DFT results

BaMg2S3 (space group Immm); r2SCAN (remark: without LO-TO splitting); highest Γ-point phonon frequency 342 cm⁻¹
CsPdCl3 (space group Ibam); r2SCAN+rVV10 (remark: without LO-TO splitting); highest Γ-point phonon frequency 353 cm⁻¹